Computed values

[DFT (r2SCAN)] Ti₄TaAl₅ [P4/mmm], under biaxial strain of +1.6% in the (001) plane, other dimensions fixed: density of states within about 0.2 eV of the Fermi energy = 0.740 states/eV per atom, energy relative to the unstrained structure = 7.059 meV atom⁻¹, average in-plane stress (tensile positive) = 4.609 GPa
[MS1] ScSb (scandium antimonide) [P6₃/mmc], starting prototype: wurtzite: density of states within about 0.2 eV of the Fermi energy = 0.090 states/eV per atom, energy relative to the rock-salt phase = 232.3 meV atom⁻¹
[PBEsol+SOC] ScNbMnFe [F-43m]: density of states within about 0.2 eV of the Fermi energy = 0.928 states/eV per atom, largest local spin magnetic moment μ_spin = 0.365 μ_B, largest single-atom μ_orb (magnitude) = 0.015 μ_B
[MS-B86bl] NbWMoS₆ [P3m1], +3% strain along the [11-20] axis, no transverse cell relaxation: density of states within about 0.2 eV of the Fermi energy = 0.297 states/eV per atom
[DFT-PBEsol] Ti₂Ag₅ [R-3m], P = 12 GPa: density of states within about 0.2 eV of the Fermi energy = 0.562 states/eV per atom
[DFT-PBEsol] TiVGe₂ [Pmm2], (100) biaxial strain, ε = +1.5%: density of states within about 0.2 eV of the Fermi energy = 0.622 states/eV per atom, mean carrier speed at the Fermi energy = 4.158 10⁵ m/s, energy relative to the unstrained structure = 4.164 meV atom⁻¹, average in-plane stress (tensile positive) = 3.276 GPa
[PBEsol+SOC] NaDySSe [R3m]: density of states within about 0.2 eV of the Fermi energy = 1.383 states/eV per atom, largest local spin magnetic moment μ_spin = 4.663 μ_B, largest single-atom μ_orb (magnitude) = 2.990 μ_B
[DFT-PBEsol] TiV₂Ge₂ [P4/mbm]: density of states within about 0.2 eV of the Fermi energy = 0.466 states/eV per atom
[hybrid DFT (HSE06)] NiAgCuAl [Pmmm]: density of states within about 0.2 eV of the Fermi energy = 0.292 states/eV per atom, mean carrier speed at the Fermi energy = 8.871 10⁵ m/s
[revTPSS] In4N2PAs [P3m1]: density of states within about 0.2 eV of the Fermi energy = 0.130 states/eV per atom
[hybrid DFT (HSE06)] Pt₂Cu₇ [Immm]: density of states within about 0.2 eV of the Fermi energy = 0.315 states/eV per atom
[HSEsol] Yb₂Co₃NiSi₄ [C222]: density of states within about 0.2 eV of the Fermi energy = 0.315 states/eV per atom
[WC] CoNi₂Si₂ [I4/mmm]: density of states within about 0.2 eV of the Fermi energy = 0.765 states/eV per atom, near-EF spin polarization = -11.98 %, largest local spin magnetic moment μ_spin = 0.909 μ_B
[r²SCAN+D3(BJ)] NbHgI4 [C2/m]: density of states within about 0.2 eV of the Fermi energy = 0.437 states/eV per atom
[vdW-DF-cx] Hf₃NbCN₃ [Amm2], (001) biaxial strain, ε = -1%: density of states within about 0.2 eV of the Fermi energy = 0.290 states/eV per atom
[hybrid DFT (HSE06)] Pt₆GaSn [Fm-3m], P = 9 GPa: density of states within about 0.2 eV of the Fermi energy = 0.344 states/eV per atom
[BEEF-vdW] HfTa₂VC₃ [R3m], (0001) biaxial strain, ε = -1%: density of states within about 0.2 eV of the Fermi energy = 0.734 states/eV per atom, energy relative to the unstrained structure = 3.294 meV atom⁻¹, average in-plane stress (tensile positive) = -4.475 GPa
[DFT-PBEsol] Ga5N2PAs2 [R3m]: density of states within about 0.2 eV of the Fermi energy = 0.055 states/eV per atom
[DFT-PBEsol] Pd₂Si (palladium silicide) [P6₃/mmc], lattice fixed to that of Co₂Si: density of states within about 0.2 eV of the Fermi energy = 0.314 states/eV per atom
[DFT-PBEsol] Zr3NbTi2Ge4 [Amm2], +0.8% biaxial strain in the (100) plane: density of states within about 0.2 eV of the Fermi energy = 0.824 states/eV per atom, energy relative to the unstrained structure = 1.579 meV atom⁻¹, average in-plane stress (tensile positive) = 1.856 GPa
[DFT (r2SCAN)] ScNiO3 [R-3c]: density of states within about 0.2 eV of the Fermi energy = 0.118 states/eV per atom, near-EF spin polarization = 100 %, largest local spin magnetic moment μ_spin = 0.944 μ_B
[DFT-PBEsol] AuCuTe [Cmcm]: density of states within about 0.2 eV of the Fermi energy = 0.215 states/eV per atom
[AM05] NbMoAuAl₅ [Pmm2]: density of states within about 0.2 eV of the Fermi energy = 0.337 states/eV per atom
[LAK] SeO₂Br₂ [P4/mmm], lattice fixed to that of TeO₂Br₂: density of states within about 0.2 eV of the Fermi energy = 0.622 states/eV per atom
[hybrid DFT (HSE06)] BaBiO3 [Pm-3m], at 2 GPa: density of states within about 0.2 eV of the Fermi energy = 0.119 states/eV per atom
[DFT-PBEsol] In₂AgP [Cmcm]: density of states within about 0.2 eV of the Fermi energy = 0.416 states/eV per atom
[DFT-PBEsol] SmHfSi [I4/mmm]: density of states within about 0.2 eV of the Fermi energy = 3.714 states/eV per atom, near-EF spin polarization = 81.66 %, largest local spin magnetic moment μ_spin = 5.506 μ_B
[LDA+U] Ba₂SrRuO₆ [Fm-3m]: density of states within about 0.2 eV of the Fermi energy = 0.599 states/eV per atom, near-EF spin polarization = 62.23 %, largest local spin magnetic moment μ_spin = 0.996 μ_B
[MS1] TiNiSi₄ [F222], lattice fixed to that of TiNiGe₄: density of states within about 0.2 eV of the Fermi energy = 0.527 states/eV per atom
[DFT (r2SCAN)] Sr2RhZnN [P4/mmm]: density of states within about 0.2 eV of the Fermi energy = 0.395 states/eV per atom
[DFT-PBEsol] Lu2SbO2 [I4/mmm]: density of states within about 0.2 eV of the Fermi energy = 0.122 states/eV per atom
[SCAN] Pt₇Si [Fm-3m]: density of states within about 0.2 eV of the Fermi energy = 0.954 states/eV per atom